Computed values

[RPBE] single Ru adatom on Cu(111) with 0.25 ML Ti substituted into the top layer (remark: not checked against measurements; the added element's arrangement is assumed): barrier for exchange with a surface atom = 0.513 eV
[PBEsol] a single Pd adatom on Mo(100) (remark: the same calculation in r2SCAN+rVV10 missed its lab check on barriers; probably depends on the cell's size): barrier for exchange with a surface atom = 0.901 eV